DFT results

We ran r2SCAN meta-GGA on a (10-10) slab of TbAl₂Si₂ in P-3m1 (terminated by a half layer of Tb, with AlSi beneath) and found that its direction-averaged surface stress (tensile positive) is 0.9 N/m.
When a (10-11) slab of NdGa₂ in P6/mmm (Ga-terminated, with Nd beneath) is calculated with r2SCAN meta-GGA, the direction-averaged surface stress (tensile positive) is 0.8 N/m.
When a (010) slab of TlGaI₄ in P2₁/c (terminated by I (out of GaI), with I, I, Ga (out of GaI), I, Tl, Tl, I, GaI, I, I, I, I, GaI and I beneath) is calculated with r²SCAN+rVV10, the direction-averaged surface stress (tensile positive) is 0.0 N/m.
When a (001) slab of Ti₄NiPd in P4/mmm (terminated by a half layer of Pd, with Ti beneath) is calculated with r2SCAN meta-GGA, the direction-averaged surface stress (tensile positive) is 2.4 N/m.
When a (20-1) slab of vanadium diarsenide in C2/m (As-terminated, with As and V beneath) is calculated with r2SCAN meta-GGA, the direction-averaged surface stress (tensile positive) is 1.0 N/m.
We ran r2SCAN meta-GGA on the (10-1) surface of Ni5O6 in C2/m (ending in Ni5O6 over Ni5O6) and found that its direction-averaged surface stress (tensile positive) is 2.9 N/m.
We ran r2SCAN meta-GGA on the (01-12) surface of Ba3CaNb2O9 in P-3m1 (ending in half a plane of O over BaNb) and found that its direction-averaged surface stress (tensile positive) is 0.1 N/m.
We ran r2SCAN meta-GGA on a (001) slab of Ti₂Ir in I4/mmm (terminated by a half layer of Ir, with Ti beneath) and found that its direction-averaged surface stress (tensile positive) is 1.8 N/m.
When the (101) surface of HoOs2Si2 in I4/mmm (ending in half a plane of Ho over Os) is calculated with r2SCAN meta-GGA, the direction-averaged surface stress (tensile positive) is 0.7 N/m.
We ran r2SCAN meta-GGA on a (010) slab of Ca₂Au₂InAl₃ in Cm (Ca₂Au₂InAl₃-terminated, with Ca₂Au₂InAl₃ beneath) and found that its direction-averaged surface stress (tensile positive) is 1.6 N/m.
We ran r²SCAN+rVV10 on a (010) slab of Ba₃SiI₂ in Fddd (Ba-terminated, with BaSiI₂ beneath) and found that its direction-averaged surface stress (tensile positive) is 0.3 N/m.
When a (010) slab of SrPtIn₂ in Cmcm (Sr-terminated, with 2 In beneath) is calculated with r2SCAN meta-GGA, the direction-averaged surface stress (tensile positive) is 0.6 N/m.
When the (101) surface of Mg7Sn in I4/mmm (ending in half a plane of Sn over Mg) is calculated with r2SCAN meta-GGA, the direction-averaged surface stress (tensile positive) is 0.8 N/m.
We ran r2SCAN meta-GGA on a (110) slab of VRh in Cmmm (Rh-terminated, with V beneath) and found that its direction-averaged surface stress (tensile positive) is 0.7 N/m.
We ran r²SCAN+rVV10 on the (111) surface of vacancy-ordered double perovskite Rb2PdBr6 in Fm-3m (ending in RbBr3 over Pd) and found that its direction-averaged surface stress (tensile positive) is 0.1 N/m.
We ran r2SCAN meta-GGA on a (0001) slab of PdAuIn₂ in P-3m1 (terminated by a half layer of Au, with In beneath) and found that its direction-averaged surface stress (tensile positive) is 0.5 N/m.